Calculated properties

We ran GW (G0W0 from PBE) on CsBa₂AsCl₂ [#187] (uniaxial strain ε = +2.25% along [112̄0]) and found that its computed band gap is 1.72 eV.

When ordered Sn₀.₅Ge₀.₅O₂ [#65] (external pressure of 5 GPa) is calculated with rev-vdW-DF2 (remark: without LO-TO splitting), the top optical phonon is 759 cm-1.

When Al5PSb4 [R3m] is calculated with PBE (remark: doubtful: the gap is so narrow that the bands may be inverted), the mean electron mass is 0.12 m_e.

When In₂Ga₃AlSb₆ [#8] (+2.4% shear deformation between [010] and [100]) is calculated with SevenNet-l3i5 (machine-learned potential), the energy relative to the unstrained cell is 0.942 meV/atom and the shear stress is 0.393 GPa.

When ordered InSb₀.₁P₀.₃As₀.₆ [#1] is calculated with SevenNet-l3i5 (machine-learned potential), the volume is 29.3 Å³/atom.

We ran PBEsol on ordered Sc₀.₅Al₀.₂₅Ga₀.₂₅N [#156] (uniaxial strain ∥ [11̄00]: -3.6%, transverse dimensions constant) and found that its mean distance to the nearest neighbour is 1.937 Å, its shortest distance from Ga to its first shell of neighbours is 1.932 Å and its longest distance from Ga to its first shell of neighbours is 1.979 Å.

When ordered Ba₀.₅Sr₀.₅ZrO₃ [#160] is calculated with PBE, the volume is 15.0 Å³/atom.

We ran PBEsol on TiMoS5 [Pmn21] (remark: doubtful: the cell's symmetry or starting geometry may have kept it from a lower structure) and found that its lattice constant a is 4.663 Å, its lattice constant b is 4.862 Å, its lattice constant c is 14.11 Å, its density is 3.157 g/cm³, its mean distance to the nearest neighbour is 2.219 Å and its shortest distance from S to its first shell of neighbours is 2.110 Å.

We ran PBEsol on ordered Mg₀.₂₅Zn₀.₇₅O [#25] (biaxial ε∥ = -3%, (001) plane) (remark: without LO-TO splitting) and found that its top optical phonon is 567 cm-1.

When Bi₂RuFeO₆ [#146] (biaxial ε∥ = +0.5%, (0001) plane) is calculated with PBEsol, the net moment is 0.39 μB/atom.

We ran SevenNet-0 (machine-learned potential) on GaAl₂AsSb₂ [#156] (biaxial ε∥ = -1.5%, (0001) plane) and found that its lowest optical phonon at the zone centre (negative if imaginary) is 43.52 cm⁻¹.

When CdHg₃Zn₂O₆ [#156] (external pressure of 6 GPa) is calculated with r²SCAN, the computed band gap is 0.00 eV.